When the ligand transfer F* + Hacac → acac* + HF, which hands acac to a top Hf atom (originally bonded to 6 F) on amorphous HfF4 model (1.39 nm² surface cell) is calculated with ωB97M-V//r2SCAN+rVV10 (remark: not checked against measurements; one site of one small amorphous model), the E_ads before reaction (negative = bound) is -1.82 eV, the energy of the separated products relative to the separated reactants is -0.90 eV, the reaction energy from the separated reactants to the adsorbed products, before desorption is -1.24 eV, the desorption energy (E_des) of the gas-phase product is 0.35 eV and the overall reaction energy for the lowest-energy surface structure found, separated reactants to separated products is -1.00 eV.
We ran r2SCAN+rVV10 on perovskite CaTiO3 with 1 Al for Ti and 1 Ta for Ti in 8 formula units (lowest arrangement found, stress-free, space group P-1) (remark: not checked against measurements) and found that its mean tantalum–ligand distance is 1.974 Å, its smallest nearest-neighbor distance around Ta is 1.973 Å, its effective number of nearest neighbors around Ta is 6, its maximum deviation of tantalum from its ideal crystallographic position is 0.00 Å and its maximum deviation of oxygen from its ideal crystallographic position is 0.53 Å.
We ran HSE06-D3(BJ)//r2SCAN+rVV10 on the reaction O-H* + ZrCl4 → O-ZrCl3* + HCl (first ligand exchange) on hydroxylated wurtzite ZnO(0001) with 5.6 bridging OH/nm² (1.08 nm² surface cell) (remark: not checked against measurements; the polar slab has an unscreened field) and found that its reaction energy with both reactants and products at infinite separation is -2.39 eV and its overall reaction energy at the best site found, separated reactants to separated products is -2.69 eV.
We ran r2SCAN+rVV10 on polar orthorhombic (Pca21) Hf0.5Zr0.5O2 with La on 12.5% of the cation sites and compensating vacancies on 3.12% of the O sites (stress-free, one quasi-random Hf14Zr14La4O62 cell) and found that its mean Born charge of lanthanum is 4.26 e, its mean Born charge of hafnium is 5.25 e, its mean Born charge of zirconium is 5.24 e and its mean Born charge of oxygen is -2.64 e.
When an O atom (bonded to 1 In and 2 Ga; 2.93 Å from the defect) at an O vacancy holding two H (charge 0; as two H on metals; the missing O was bonded to 3 Zn; nearest metals Zn at 1.6 Å, Zn at 2.1 Å, Zn at 2.3 Å, Zn at 3.1 Å and In at 3.7 Å) in amorphous InGaZnO4 (cooled at 270 K/ps) is calculated with HSE06 on r2SCAN geometries (remark: such values missed their lab check; a learned potential made the glass), the C_Q(¹⁷O) is 4.76 MHz.
We ran ωB97M-V/C-PCM//B3LYP-D4 on the transformation of HCl plus GeCl3(OGeH3) into GeCl4 plus GeH3(OH) under aqueous conditions (1 M undissociated species in pure water, implicit solvent only) (remark: checked against only a few measurements) and found that its reaction Gibbs energy ΔrG at 25 °C is -9.8 kJ/mol.
When the aqueous species C6H5NO2 (singlet, protonated at ring N; ligand, in any protonation state: picolinate) is calculated with ωB97M-V/SMD//B3LYP-D4 with no outer waters, the IAO partial charge of the most negatively charged donor atom is -0.73 e and the highest IAO charge on any H atom is 0.381 e.
We ran ωB97X-D3(BJ) on gaseous SbH2Et (name: ethyldihydridoantimony) and found that its zero-point energy is 2.165 eV.
We ran ωB97M-V//ωB97X-D3(BJ) on the gas-phase dissociative electron attachment e⁻ + Co(CO)2(NO)(NCMe) → Co(CO)2(NCMe)⁻ + NO (NCMe: acetonitrile) (remark: not checked against measurements; the double hybrid and the other functionals disagree; spin-contaminated) and found that its thermochemical threshold at 0 K is 1.46 eV.
We ran r2SCAN meta-GGA on a peroxy linkage formed by self-trapped holes (charge state +2) in an amorphous oxide of In and Ga in the atomic ratio 1:1 (on atoms up to a few Å from a valence-band-edge O atom initially bound to Ga at 1.88 Å and to In at 2.06 and 2.08 Å) (remark: a learned potential made the glass; not checked against measurements, and a related check on crystals missed; a single hole may be bound too weakly; one site in one model; the holes would rather be in the valence band) and found that its effective two-electron correlation energy (U_eff) is 0.32 eV.
When atomic Ru adsorbed on Ru(10-15) is calculated with rev-vdW-DF2, the adsorbate net charge from Bader charge analysis is -0.06 e, the ΔΦ_ads at an area of 1.35 nm² per adsorbate is -0.06 eV and the highest harmonic wavenumber of the adsorbate is 194 cm-1.
We ran LAK on r2SCAN geometries on an O atom (bonded to 3 In and 1 Zn; 2.82 Å from the defect) at an O vacancy (charge +2; the missing O was bonded to 3 In; nearest metals In at 2.2 Å, In at 2.4 Å, In at 2.6 Å, In at 3.2 Å and Zn at 3.3 Å) in non-crystalline In-Zn oxide of metal composition In:Zn = 2:1 (remark: such values missed their lab check; a learned potential made the glass; the sign means little, as η is near 1) and found that its C_Q(¹⁷O) is -2.57 MHz.